{"compound": "diffusion of the pair of substitutional Ru and a vacancy on Al sites along the Σ5 (310)[001] symmetric tilt grain boundary in L12 Al3Sc", "method": "r2SCAN", "remark": "not checked against measurements", "defect formation energy at the boundary minus that of the same defect in bulk Al₃Sc [eV]": -2.69}
{"compound": "diffusion of the interstitial H along the coincidence interface of Al3Sc(111) with N-terminated wurtzite AlN(000-1)", "system": "near-coincidence 4:13 cell, rotated through 13.9°, AlN layer under 3.2% and 3.2% in-plane strain", "method": "PBEsol", "remark": "the same calculation in r2SCAN missed its lab check; an idealized interface", "defect formation energy at the boundary minus that of the same defect in bulk Al₃Sc [eV]": -0.92}
{"compound": "diffusion of the interstitial C along the coincidence interface of Al3Sc(111) with N-terminated WC-type TaN(0001)", "system": "near-coincidence 1:4 cell, rotated through 0°, TaN layer under -1.6% and -1.6% in-plane strain", "method": "RPBE", "remark": "the same calculation in r2SCAN missed its lab check; an idealized interface", "defect formation energy at the boundary minus that of the same defect in bulk Al₃Sc [eV]": -0.08}